Computed values

When Zn on Al's site next to a vacancy of Al in wurtzite AlN (P63mc) (charge 0, spin 1, about Cs symmetry, nucleus: N with 2 Al at 1.85 Å and 1 Zn at 1.98 Å, 3.51 Å from the atom with the most spin) is calculated with hybrid DFT (HSE06) (remark: the ground state is unsure; may be spin-contaminated), the isotropic ¹⁴N hfcc is -10.5 MHz, the ¹⁴N anisotropic hyperfine constant b (A∥ = a + 2b) is -17.6 MHz, the ¹⁴N nuclear quadrupole coupling constant is 6.11 MHz, the η is 0.04, the net unpaired spin inside the atomic Voronoi polyhedron is -0.787 electrons and the integrated s spin density inside the atomic PAW sphere is -0.017 electrons.
We ran r2SCAN on HSE06 geometries on an aluminum–nitrogen defect pair (Al_B–N_B) in hexagonal boron nitride (at the measured lattice, charge -1, spin 1/2, about C1 symmetry, nucleus: N with 3 B at 1.43 to 1.48 Å, 1.48 Å from the atom with the most spin, the higher in isotropic coupling's size of 2 such) (remark: this charge is never the stable one; a lower, rearranged state exists; in a test radical the isotropic part was over 25% off the all-electron value) and found that its isotropic ¹⁴N hfcc is 12.5 MHz and its ¹⁴N anisotropic hyperfine constant b (A∥ = a + 2b) is 2.27 MHz.
When Be on Ga's site next to Mn on Ga's site in wurtzite GaN (P63mc) (charge -1, spin 2, about Cs symmetry, nucleus: N with 1 Be at 1.83 Å, 1 Mn at 1.92 Å and 2 Ga at 1.97 Å, 1.92 Å from the atom with the most spin) is calculated with DD-PBE0 on HSE06 geometries, the isotropic ¹⁴N hfcc is -2.83 MHz, the ¹⁴N anisotropic hyperfine constant b (A∥ = a + 2b) is -1.99 MHz and the net unpaired spin inside the atomic Voronoi polyhedron is -0.077 electrons.